Calculated properties

[DFT-r2SCAN] K₂PdTe₂ [#36]: Debye temperature from elastic wave velocities = 131.4 K
[DFT-PBEsol] BaIn3Bi [I4mm], (100) surface, 4.9 Å film: avg. NN distance r_NN = 3.115 Å, minimum interatomic distance = 2.901 Å